* Al5 Co1 Pd1 Sr1 (Imm2): r²SCAN average volume per atom 18.2 Å³ per atom